DFT results

Mg1 O4 Ru1 [Pnc2, orthorhombic], neutral ruthenium-on-magnesium antisite defect (Ru(Mg)), supercell size: 24 atoms, reference: pure elements by DFT-LDA (remark: doubtful: it includes the strain energy of another functional's geometry) => formation energy 1.83 eV